compound	system	functional	remark	piezo coefficient d33 [pm/V]	piezo coefficient d31 [pm/V]	piezo coefficient d15 [pm/V]	substrate-clamped piezoelectric response d33,f along c [pm/V]
w-AlN:Yb with Yb at 4.17% of cation sites	zero stress, one Al46Yb2N48 special quasirandom structure (SQS), single-domain	LDA	the same calculation in r2SCAN+rVV10 missed its lab check	7.0	-2.9	-3.4	5.03
(Li, Hf)-codoped w-AlN with Li on 12.5% and Hf on 25% of cation sites	zero stress, one Al30Hf12Li6N48 special quasirandom structure (SQS), single-domain	r²SCAN	the same calculation in r2SCAN+rVV10 missed its lab check	41.3	-14.1	-1.7	20.34